Within HSE06//r²SCAN+rVV10, GaN (10-10) surface, bare before adsorption, with 12.2 × 10¹⁴ F atoms/cm² adsorbed (lateral cell area of 0.99 nm²) (remark: a rebuilt layer, which a real surface needn't reach) is found to have a valence-band maximum (VBM) of the upper half-slab on the absolute vacuum scale of -7.06 eV and a conduction band minimum of the slab's upper half relative to vacuum of -4.12 eV.
Within PBE0-D3(BJ), the gas-phase reaction W(NEt2)6 + H2O → W(NEt2)5(OH) + HNEt2 (remark: not checked against measurements; the barrier from the reactants' complex may be much higher) is found to have a one-step enthalpic barrier at 298 K, measured from the isolated reactants of 229.8 kJ mol⁻¹ and an entropy change from separated reactants to the transition state of one step (298 K, 1 bar) of -176 J/(mol K).
the perovskite modification of BaTiO3 (coherently strained (001) film, biaxial ε∥ = -1%, P4mm symmetry, referred to pseudocubic axes with b ≥ a) was studied in LDA (remark: not checked against measurements; functionals give different space groups), where its unit-cell edge length a equals 3.909 angstrom, its lattice constant b equals 3.909 angstrom, its lattice parameter c equals 4.002 angstrom, its V/Z equals 61.14 Å³ and its average bond angle at the anions bridging octahedra equals 175.3 deg.
Within r2SCAN, titanium nitride (TiN) (space group Fm-3m) (strained along the (110) plane normal, no lateral cell relaxation) (remark: run without spin, though a magnetic state lies lower at the highest stress; past the first instability in r2SCAN) is found to have a strain energy at 27% tensile strain of 665.8 meV atom⁻¹, a strain energy at 30% tensile strain of 769.7 meV atom⁻¹, a strain energy at 33% tensile strain of 873.4 meV atom⁻¹, a strain energy at 36% tensile strain of 976.5 meV atom⁻¹ and a strain energy at 39% tensile strain of 1078.7 meV atom⁻¹.
Within r²SCAN+rVV10 with PBEsol's Born charges and ε∞, anatase TiO2:Ta,N (1 Ta replacing Ti, 1 N replacing O, 16-formula-unit cell) (lowest arrangement found, stress-free, space group Pm, the ideal anatase cell's axes a ≤ b, single domain at 0 K and fixed strain) (remark: this method missed its lab check) is found to have an orientationally averaged static dielectric constant of 47.8, a total (electronic + ionic) dielectric constant along a of 55.5, a static relative permittivity along the b axis of 60.8 and a total (ionic + electronic) dielectric constant in the c direction of 27.2.
Within B2GP-PLYP-D3(BJ)//ωB97X-D3(BJ), O2CH⁻ formation via the gas-phase ion-pair process In(O2CH) + e → O2CH⁻ + In⁺ + e (remark: not checked against measurements) is found to have a thermodynamic threshold energy at 0 K of 6.78 eV.
Within HSE06 + Boltzmann transport with a constant mean free path, lanthanum copper silicide (LaCuSi) (space group P63/mmc) (after r2SCAN structural relaxation) (remark: not checked against measurements) is found to have a transverse Lorentz-force magnetoresistance Δρ/ρ (mean over three axes, B × MFP = 100 T nm) of 1.8 %, a transverse Lorentz-force magnetoresistance Δρ/ρ (mean over three axes, B × MFP = 1000 T nm) of 73 %, a longitudinal orbital magnetoresistance Δρ/ρ at Bℓ = 100 T nm, averaged over three axes of 0.38 % and a longitudinal orbital magnetoresistance Δρ/ρ at Bℓ = 1000 T nm, averaged over three axes of 6.5 %.
A Mo_W-Vac_Se pair in 2H-WSe2 (space group P63/mmc) (2H polytype, at the measured lattice, charge 0, atom: W with 5 Se at 2.49 to 2.53 Å and 1 Mo at 3.09 Å, 2.5 Å from the defect) was studied in r2SCAN, where its QTAIM atomic charge of W in the ground state equals 0.90 e and its change in W Bader charge relative to the perfect crystal equals -0.18 e.
The ligand transfer Cl* + CH3COOH → CH3COO* + HCl, which hands CH3COO to a top Hf atom (originally bonded to 4 O and 3 Cl) on chlorinated monoclinic HfO2(-111) surface at a Cl coverage of 9.2 nm⁻² (lateral cell area of 1.31 nm²) was studied in transition-state theory on HSE06-D3(BJ)//r²SCAN+rVV10 (remark: r2SCAN+rVV10 missed its lab check on barriers; includes the strain of a crowded layer), where its log10 of the rate per vacant site in s⁻¹ for barrier crossing from the gas phase, 1 Torr and 150 °C equals -8.1, its log10 of the rate per vacant site in s⁻¹ for barrier crossing from the gas phase, 1 Torr and 250 °C equals -6.5, its log10 of the rate per vacant site in s⁻¹ for barrier crossing from the gas phase, 1 Torr and 350 °C equals -5.5, its log10 k (k in s⁻¹) at 150 °C, starting from the adsorbed state equals -2.4, its log10 k (k in s⁻¹) at 250 °C, starting from the adsorbed state equals 0.4 and its log10 k (k in s⁻¹) at 350 °C, starting from the adsorbed state equals 2.3.
Within transition-state theory on r²SCAN-D4//PBE0-D3(BJ), the gas-phase reaction TaF4(NEt2) → TaF4(NHEt) + C2H4 (remark: not checked against measurements) is found to have a decadic logarithm of k∞ in s⁻¹ at a temperature of 200 °C of -16.0, a decadic logarithm of k∞ in s⁻¹ at a temperature of 300 °C of -10.7 and a decadic logarithm of k∞ in s⁻¹ at a temperature of 400 °C of -7.0.
Cu3Al (space group Pmmn) ((111) top surface, current in that plane and perpendicular to [10-1], single crystal with fully diffuse surfaces, with the a axis shorter than b) was studied in r²SCAN + a Boltzmann size-effect model (remark: not checked against measurements; its bulk resistivity comes from a calculation that missed its lab check), where its 295 K resistivity of a square nanowire, 5 nm × 5 nm cross-section equals 23.3 μΩ cm, its 295 K resistivity of a square nanowire, 10 nm × 10 nm cross-section equals 14.2 μΩ cm and its 295 K resistivity of a square nanowire, 20 nm × 20 nm cross-section equals 9.45 μΩ cm.
Within HSE06, an O vacancy with added F near the interface of amorphous HfO2 on amorphous In3GaZn2O8 (0.8 Å into the amorphous HfO2 from interface 1) (remark: one site in one model; shallow levels aren't counted) is found to have a most stable charge state over the full EF range of the a-In3GaZn2O8 bandgap of 1 e.
[CdCl(H2O)5]⁺(aq) (singlet state, octahedral geometry) was studied in ωB97M-V/SMD//B3LYP-D4 with no outer waters, where its intrinsic atomic orbital partial charge on cadmium equals 1.54 e, its intrinsic atomic orbital (IAO) partial charge of the Cl ligand equals -0.82 e, its mean IAO partial charge on the H₂O ligands equals 0.05 e and its IAO charge on the most positive H equals 0.429 e.
The reaction OH* + H2 → H* + H2O on disordered RuO2 layer on Ru(0001), with 3.8 OH per nm² (a model of ruthenium's native oxide) (1.57 nm² cell, gas at 10 Pa) was studied in transition-state theory on optB88-vdW//r²SCAN+rVV10 (remark: not checked against measurements; its electronic state is in doubt; one patch of a glass that a learned potential made), where its activation energy from the local Arrhenius slope for gaseous product desorption at 250 °C equals 1.06 eV and its log10 k in s⁻¹ for the product desorption step at 250 °C equals 6.7.
Ga-doped zinc-blende Al0.83Sc0.17N (16.7% of cations replaced) (0 GPa, Al32Sc8Ga8N48 quasirandom supercell, single configuration) was studied in r²SCAN+rVV10, where its effective coordination number of nitrogen equals 3.9 and its average length of bonds to N equals 1.927 angstrom.
Within r²SCAN+rVV10//rev-vdW-DF2, the reaction Mo(N(CH3)2)4* + H* → Mo(N(CH3)2)3* + HN(CH3)2* on Si-terminated Mo3Si(110) (remark: this method puts whole depositions too far uphill; an adsorbed state has a lower form, perhaps behind a barrier) is found to have a ΔrE for separately adsorbed species of -3.42 eV.